Simulation summary

Task: estimate the HSE06 result for orthorhombic Y2HfZrSb2 (space group No. 71).
Answer: calculated VBM–CBM gap 0.0 eV

Task: estimate the HSE12s result for trigonal ZrVNbN3 (space group No. 156) (in the ZrTiNbN3 lattice) (remark: doubtful: the cell isn't fully relaxed).
Answer: calculated VBM–CBM gap 0.0 eV

Q: What does HISS give for tetragonal LiCuGa2Se4 (space group No. 82) (+1.5% [110] uniaxial strain, lateral dimensions fixed)?
A: The calculated VBM–CBM gap is 2.5 eV.

Task: estimate the DD-RSH-CAM result for cubic AgCs2AlF6 (space group No. 225) (in the AgTl2AlF6 lattice).
Answer: calculated VBM–CBM gap 9.1 eV

Q: What does HISS give for tetragonal La2AgAl7 (space group No. 99)?
A: The calculated VBM–CBM gap is 0.0 eV.

Q: What does r2SCANh give for Al2O3 (space group C2/m) (on the lattice of Ga2O3)?
A: The calculated VBM–CBM gap is 5.4 eV.
As measured, unstrained Al2O3 (θ, C2/m) has a band gap of 7.4 eV.

Q: What does PBEsol give for tetragonal Mg3Cu4Al (space group No. 123) (in the Mg3Rh4Al lattice)?
A: The calculated VBM–CBM gap is 0.0 eV.

Task: estimate the HSE06 result for orthorhombic NbPd2 (space group No. 63).
Answer: calculated VBM–CBM gap 0.0 eV

Task: estimate the LDA result for orthorhombic NbZr3Ga2 (space group No. 42).
Answer: calculated VBM–CBM gap 0.0 eV

Task: estimate the DD-PBE0 result for cubic Mg2HfO4 (space group No. 227) (pressure: 16 GPa).
Answer: calculated VBM–CBM gap 7.6 eV

Task: estimate the PBEsol+U result for FeTaO4 (space group I-4m2) (-3.6% biaxial strain in the (001) plane, other dimensions held).
Answer: calculated VBM–CBM gap 2.0 eV

Q: What does WC give for tetragonal Y2ScRh3 (space group No. 123)?
A: The calculated VBM–CBM gap is 0.0 eV.